Computed values

## interstitial H atom near the interface of a SiO₂ layer on Si(110), 1.3 Å inside a-SiO₂ from interface 1, Si coordination number 2 (q = +1) and 1 (q = -1)
HSE06 hybrid DFT results
remark: one site in one model; shallow levels aren't counted; its rebonding leaves an atom further out short of a bond; its depth differs with its charge
stable charge with the Fermi level at the VBM of Si: 1 e
stable charge with the Fermi level at the CBM of Si: -1 e

## missing nitrogen atom with 2 added hydrogen atoms near the Si(001)/Si₃N₄ interface, 2.1 Å from interface 1 on the amorphous Si₃N₄ side
HSE06 hybrid DFT results
remark: one site in one model; shallow levels aren't counted; includes a wider rearrangement of the stack; the defect moves or rebonds away from this site
stable charge with the Fermi level at the VBM of Si: 3 e
stable charge with the Fermi level at the CBM of Si: -1 e

## H_i near the interfaces of HfO₂ with a SiO₂ interlayer on Si(110), 3.4 Å into the Si from interface 1, the upper (110) face of Si against SiO₂, bonded to 2 Si at charge +1, bonded to 1 Si at charge -1
HISS results
remark: one site in one model; shallow levels aren't counted; its depth differs with its charge
stable charge with the Fermi level at the VBM of Si: 1 e
stable charge with the Fermi level at the CBM of Si: -1 e

## oxygen vacancy with added hydrogen near the interface between Si₄O₅N₂ and (001) silicon, 0.6 angstroms inside the silicon from interface 2
HISS results
remark: one site in one model; shallow levels aren't counted; a nearby site is lower; a lower state of another sort isn't counted
stable charge with the Fermi level at the VBM of Si: 1 e
stable charge with the Fermi level at the CBM of Si: -1 e